Computed values

[PBEsol + Boltzmann transport] CaCu4In (F-43m) (remark: the same calculation in r2SCAN missed its lab check): phonon-limited resistivity at 295 K = 13.3 μΩ cm, phonon-limited resistivity at 373 K = 17.0 μΩ cm, phonon-limited resistivity at 673 K = 31.3 μΩ cm
[PBEsol + Boltzmann transport with electron-phonon scattering] Li2AgAl (F-43m) (remark: the same calculation in r2SCAN missed its lab check): phonon-limited resistivity at 295 K = 6.37 μΩ cm, electron mean free path at 295 K, as ρλ over the phonon-limited resistivity = 13.8 nm
[r2SCAN + Boltzmann transport] ZrCo2Si2 (I4/mmm) (remark: this method missed its lab check): phonon-limited resistivity at 295 K (along a) = 17.4 μΩ cm, phonon-limited resistivity at 295 K (along c) = 7.42 μΩ cm, phonon-limited resistivity at 295 K (averaged over directions) = 12.0 μΩ cm
[RPBE + Boltzmann transport with electron-phonon scattering] MoSi2-type Zr2Pd (I4/mmm) (remark: the same calculation in r2SCAN missed its lab check): phonon-limited resistivity at 295 K (along a) = 20.9 μΩ cm, phonon-limited resistivity at 295 K (along c) = 24.3 μΩ cm, phonon-limited resistivity at 295 K (from the conductivity's mean over directions) = 21.9 μΩ cm, electron mean free path at 295 K, as ρλ over the phonon-limited resistivity = 5.93 nm
[PBEsol + Boltzmann transport with electron-phonon scattering] NiCuSb2 (P-3m1) (remark: the same calculation in r2SCAN missed its lab check): phonon-limited resistivity at 295 K (along a) = 7.38 μΩ cm, phonon-limited resistivity at 295 K (along c) = 12.4 μΩ cm, phonon-limited resistivity at 295 K (from the conductivity's mean over directions) = 8.54 μΩ cm, electron mean free path at 295 K, as ρλ over the phonon-limited resistivity = 12.7 nm
[r2SCAN + Boltzmann transport] CrB-type HfAl (remark: this method missed its lab check): phonon-limited resistivity at 295 K (along a) = 14.7 μΩ cm, phonon-limited resistivity at 295 K (along b) = 40.9 μΩ cm, phonon-limited resistivity at 295 K (along c) = 34.9 μΩ cm, phonon-limited resistivity at 295 K (averaged over directions) = 24.8 μΩ cm
[PBEsol + Boltzmann transport with electron-phonon scattering] CaSn (Cmcm), with b the longest axis and c the shortest (remark: the same calculation in r2SCAN missed its lab check): phonon-limited resistivity at 295 K (along a) = 36.5 μΩ cm, phonon-limited resistivity at 295 K (along b) = 60.3 μΩ cm, phonon-limited resistivity at 295 K (along c) = 29.7 μΩ cm, phonon-limited resistivity at 295 K (from the conductivity's mean over directions) = 38.6 μΩ cm, electron mean free path at 295 K, as ρλ over the phonon-limited resistivity = 6.60 nm
[RPBE + Boltzmann transport] C16 copper dialuminide (remark: the same calculation in r2SCAN missed its lab check): phonon-limited resistivity at 295 K (along a) = 5.68 μΩ cm, phonon-limited resistivity at 295 K (along c) = 5.32 μΩ cm, phonon-limited resistivity at 295 K (averaged over directions) = 5.55 μΩ cm
[r2SCAN + Boltzmann transport] C40 niobium disilicide (P6222) (remark: this method missed its lab check): phonon-limited resistivity at 295 K (along a) = 39.9 μΩ cm, phonon-limited resistivity at 295 K (along c) = 21.2 μΩ cm, phonon-limited resistivity at 295 K (averaged over directions) = 30.8 μΩ cm
[RPBE + Boltzmann transport] cubic zirconium mononitride (remark: the same calculation in r2SCAN missed its lab check; the phonons aren't converged): phonon-limited resistivity at 295 K = 13.9 μΩ cm, phonon-limited resistivity at 373 K = 18.6 μΩ cm, phonon-limited resistivity at 673 K = 35.8 μΩ cm
[r2SCAN + SOC + Boltzmann transport] beta-ZrSi (Cmcm) (remark: the same calculation in r2SCAN missed its lab check): phonon-limited resistivity at 295 K (along a) = 14.8 μΩ cm, phonon-limited resistivity at 295 K (along b) = 14.3 μΩ cm, phonon-limited resistivity at 295 K (along c) = 11.2 μΩ cm, phonon-limited resistivity at 295 K (averaged over directions) = 13.3 μΩ cm
[r2SCAN + SOC + Boltzmann transport] ReBe2 (P63/mmc) (remark: the same calculation in r2SCAN missed its lab check): phonon-limited resistivity at 295 K (along a) = 18.9 μΩ cm, phonon-limited resistivity at 295 K (along c) = 13.4 μΩ cm, phonon-limited resistivity at 295 K (averaged over directions) = 16.6 μΩ cm
[r2SCAN + Boltzmann transport] tetragonal WSi2 (I4/mmm) (remark: this method missed its lab check): phonon-limited resistivity at 295 K (along a) = 12.5 μΩ cm, phonon-limited resistivity at 295 K (along c) = 8.40 μΩ cm, phonon-limited resistivity at 295 K (averaged over directions) = 10.8 μΩ cm
[RPBE + Boltzmann transport] rock-salt SnAs (Fm-3m) (remark: the same calculation in r2SCAN missed its lab check; the phonons aren't converged): phonon-limited resistivity at 295 K = 11.5 μΩ cm, phonon-limited resistivity at 373 K = 14.6 μΩ cm, phonon-limited resistivity at 673 K = 26.7 μΩ cm
[RPBE + Boltzmann transport with electron-phonon scattering] β′-AgZn (Pm-3m) (remark: the same calculation in r2SCAN missed its lab check): phonon-limited resistivity at 295 K = 7.18 μΩ cm, electron mean free path at 295 K, as ρλ over the phonon-limited resistivity = 11.8 nm
[r2SCAN + Boltzmann transport] MgAu2Ga (P63/mmc) (remark: this method missed its lab check): phonon-limited resistivity at 295 K (along a) = 6.63 μΩ cm, phonon-limited resistivity at 295 K (along c) = 19.2 μΩ cm, phonon-limited resistivity at 295 K (averaged over directions) = 8.48 μΩ cm
[r2SCAN + Boltzmann transport with electron-phonon scattering] MgAg2Cd (Fm-3m) (remark: this method missed its lab check): phonon-limited resistivity at 295 K = 4.40 μΩ cm, electron mean free path at 295 K, as ρλ over the phonon-limited resistivity = 21.3 nm
[RPBE + Boltzmann transport with electron-phonon scattering] D022 tantalum trialuminide (I4/mmm) (remark: the same calculation in r2SCAN missed its lab check): phonon-limited resistivity at 295 K (along a) = 26.5 μΩ cm, phonon-limited resistivity at 295 K (along c) = 26.4 μΩ cm, phonon-limited resistivity at 295 K (from the conductivity's mean over directions) = 26.5 μΩ cm, electron mean free path at 295 K, as ρλ over the phonon-limited resistivity = 20.8 nm
[r2SCAN + SOC + Boltzmann transport] Ni2In3 (P-3m1) (remark: the same calculation in r2SCAN missed its lab check): phonon-limited resistivity at 295 K (along a) = 6.48 μΩ cm, phonon-limited resistivity at 295 K (along c) = 9.65 μΩ cm, phonon-limited resistivity at 295 K (averaged over directions) = 7.27 μΩ cm
[r2SCAN + SOC + Boltzmann transport] SrPd5 (P6/mmm) (remark: the same calculation in r2SCAN missed its lab check): phonon-limited resistivity at 295 K (along a) = 23.8 μΩ cm, phonon-limited resistivity at 295 K (along c) = 17.8 μΩ cm, phonon-limited resistivity at 295 K (averaged over directions) = 21.4 μΩ cm
[RPBE + Boltzmann transport] B2 rhodium aluminide (remark: the same calculation in r2SCAN missed its lab check): phonon-limited resistivity at 295 K = 4.89 μΩ cm, phonon-limited resistivity at 373 K = 6.40 μΩ cm, phonon-limited resistivity at 673 K = 12.0 μΩ cm
[PBEsol + Boltzmann transport] alpha-ThSi2-type lanthanum disilicide (remark: the same calculation in r2SCAN missed its lab check): phonon-limited resistivity at 295 K (along a) = 20.6 μΩ cm, phonon-limited resistivity at 295 K (along c) = 19.1 μΩ cm, phonon-limited resistivity at 295 K (averaged over directions) = 20.1 μΩ cm
[r2SCAN + Boltzmann transport with electron-phonon scattering] delta-YH2 (Fm-3m) (remark: this method missed its lab check): phonon-limited resistivity at 295 K = 15.9 μΩ cm, electron mean free path at 295 K, as ρλ over the phonon-limited resistivity = 9.46 nm
[r2SCAN + Boltzmann transport] tetragonal tin monophosphide (remark: this method missed its lab check): phonon-limited resistivity at 295 K (along a) = 5.99 μΩ cm, phonon-limited resistivity at 295 K (along c) = 47.1 μΩ cm, phonon-limited resistivity at 295 K (averaged over directions) = 8.45 μΩ cm
[PBEsol + Boltzmann transport with electron-phonon scattering] LuCd2 (P6/mmm) (remark: the same calculation in r2SCAN missed its lab check; the lattice has imaginary phonons at 295 K in one or more functionals; the phonons aren't converged): phonon-limited resistivity at 295 K (along a) = 17.6 μΩ cm, phonon-limited resistivity at 295 K (along c) = 13.2 μΩ cm, phonon-limited resistivity at 295 K (from the conductivity's mean over directions) = 15.8 μΩ cm, electron mean free path at 295 K, as ρλ over the phonon-limited resistivity = 6.91 nm
[PBEsol + Boltzmann transport with electron-phonon scattering] L10 PtHg (remark: the same calculation in r2SCAN missed its lab check): phonon-limited resistivity at 295 K (along a) = 5.46 μΩ cm, phonon-limited resistivity at 295 K (along c) = 2.66 μΩ cm, phonon-limited resistivity at 295 K (from the conductivity's mean over directions) = 4.04 μΩ cm, electron mean free path at 295 K, as ρλ over the phonon-limited resistivity = 28.4 nm
[PBEsol + Boltzmann transport with electron-phonon scattering] PbTaSe2 (P-6m2) (remark: the same calculation in r2SCAN missed its lab check; the lattice has imaginary phonons at 295 K in one or more functionals): phonon-limited resistivity at 295 K (along a) = 32.5 μΩ cm, phonon-limited resistivity at 295 K (along c) = 94.6 μΩ cm, phonon-limited resistivity at 295 K (from the conductivity's mean over directions) = 41.6 μΩ cm, electron mean free path at 295 K, as ρλ over the phonon-limited resistivity = 4.90 nm
[r2SCAN + Boltzmann transport with electron-phonon scattering] dicalcium nitride (R-3m) (remark: this method missed its lab check; without dispersion, so weakly bound layers or chains may lie too far apart): phonon-limited resistivity at 295 K (along a) = 6.58 μΩ cm, phonon-limited resistivity at 295 K (along c) = 140 μΩ cm, phonon-limited resistivity at 295 K (from the conductivity's mean over directions) = 9.64 μΩ cm, electron mean free path at 295 K, as ρλ over the phonon-limited resistivity = 30.6 nm
[r2SCAN + Boltzmann transport with electron-phonon scattering] Li2RhGa (F-43m) (remark: this method missed its lab check): phonon-limited resistivity at 295 K = 8.15 μΩ cm, electron mean free path at 295 K, as ρλ over the phonon-limited resistivity = 11.7 nm
[RPBE + Boltzmann transport] Ti2PbC (P63/mmc) (remark: the same calculation in r2SCAN missed its lab check): phonon-limited resistivity at 295 K (along a) = 15.6 μΩ cm, phonon-limited resistivity at 295 K (along c) = 68.0 μΩ cm, phonon-limited resistivity at 295 K (averaged over directions) = 21.0 μΩ cm
[r2SCAN + Boltzmann transport with electron-phonon scattering] NaTl-type LiZn (Fd-3m) (remark: this method missed its lab check): phonon-limited resistivity at 295 K = 7.27 μΩ cm, electron mean free path at 295 K, as ρλ over the phonon-limited resistivity = 11.7 nm
[r2SCAN + SOC + Boltzmann transport] ThCr2Si2-type YIr2Si2 (remark: the same calculation in r2SCAN missed its lab check): phonon-limited resistivity at 295 K (along a) = 26.4 μΩ cm, phonon-limited resistivity at 295 K (along c) = 11.8 μΩ cm, phonon-limited resistivity at 295 K (averaged over directions) = 18.7 μΩ cm